formula	space group	case	functional	DOS within ~0.2 eV of E_F [states/eV per atom]
CaF2-type cobalt disilicide	-	(110) surface, 7.5 Å film	rev-vdW-DF2	0.633
tetragonal tungsten disilicide	I4/mmm	(110) surface, 9.0 Å film	LDA	0.478
AlPb	C2/m	(100) surface, 15.8 Å film	BLYP	0.480
MoSi2C3	Imm2	-	r2SCAN	0.385